DFT results

Compound & Case & Functional & Remark & Built-in voltage (top electron barrier minus bottom, at zero displacement field) [V] \\
\hline
short-circuited W(110)/Pca2_1-Hf$_{0.5}$Zr$_{0.5}$O$_{2}$(001)/W(110) heterostructure & 8 cation planes thick, ordered alloy, bcc W strained to fit the film, abrupt single-domain model, polarization counted from cubic fluorite, with 1/6 O removed for each outermost cation at its top interface & PBEsol on r2SCAN+rVV10 geometries & not checked against measurements; such voltages were far off in lab checks, mostly with the wrong sign & -0.08 \\
short-circuited Mo(110)/Pca2_1-Hf$_{0.5}$Zr$_{0.5}$O$_{2}$(001)/Mo(110) heterostructure & 8 cation planes thick, ordered alloy, bcc Mo strained to fit the film, abrupt single-domain model, polarization counted from cubic fluorite, with Al in place of all the outermost cations and 1/2 O removed for each outermost cation at its top interface & RPBE on r2SCAN+rVV10 geometries & not checked against measurements; such voltages were far off in lab checks, mostly with the wrong sign & 0.42 \\